First-principles data

Within r²SCAN, Ca13Ir2 (space group P-1) is found to have an electrons outside the atoms per formula unit of 0.43.

Within r²SCAN, Y8Mg (space group Fmmm) is found to have an electrons outside the atoms per formula unit of 0.78.

Ba2RhCu2 (space group R-3m) was studied in r2SCAN+rVV10, where its electrons outside the atoms per formula unit equals 0.22.

Sc3N2 (space group R-3m) was studied in r²SCAN, where its electrons outside the atoms per formula unit equals 0.25.

Sr5PdAu2 (space group I4/mcm) was studied in r²SCAN, where its electrons outside the atoms per formula unit equals 0.12.

ScTi5 (space group P-62m) was studied in r²SCAN, where its electrons outside the atoms per formula unit equals 0.29.

ScO (space group P6_3/m) was studied in r²SCAN, where its electrons outside the atoms per formula unit equals 0.03.